Simulation summary

CuAgCdSiS<sub>2</sub>Te<sub>2</sub> (C2) by HSE06 => atomic volume 25.2 Å3/atom
AgCu (P4/mmm) by PBEsol => atomic volume 14.1 Å3/atom
GeSiC<sub>2</sub> (P-6m2), at 4.5 GPa by r2SCAN+D3(BJ) => atomic volume 13.4 Å3/atom
LaYSnSe (R3m) by OFR2 => atomic volume 28.7 Å3/atom